Simulation summary

Q: What does r2SCAN+rVV10 give for the ligand transfer F* + GeCl4 → Cl* + GeFCl3, which hands Cl to a top Mg atom (originally bonded to 5 F) on (110) facet of MgF2 (1.58 nm² slab cell) (remark: the saddle covers only part of the step)?
A: The Cl-Mg separation at the saddle point (bond formed in the reaction) is 2.67 Å, the Ge-F separation at the saddle point (bond formed in the reaction) is 2.17 Å, the germanium-chlorine distance in the transition-state geometry, for the bond that breaks is 2.26 Å, the r‡(F-Mg), shorter of two cleaved bonds is 2.01 Å, the F-Mg distance at the transition state, a bond that the reaction breaks, longer of two is 2.02 Å and the lower bound on ν‡, the imaginary frequency at the saddle point is 33 cm⁻¹.